crystal; theory; Mo-P separation at the saddle point for the dissociating bond [angstrom]; imaginary frequency of the transition state (magnitude, rigid slab) [cm^-1]; Bader charge on the adsorbate in the transition state (net) [e]; zero-point energy correction to the forward activation energy [eV]
Mo(PF3)5* dissociation to Mo(PF3)4* + PF3* on Mo5Si3(110)-Si; rev-vdW-DF2; 3.09; 81; -0.27; -0.04